Calculated properties

compound & symmetry & case & method & total energy per atom referenced to zero strain [meV/atom] & average in-plane stress (tensile positive) [GPa] \\
\hline
V$_{2}$Cr$_{2}$C$_{3}$ & C2/m, monoclinic & (001) plane strained biaxially by +1.5% & MACE-MPA-0 (machine-learned potential) & 7.039 & 7.705 \\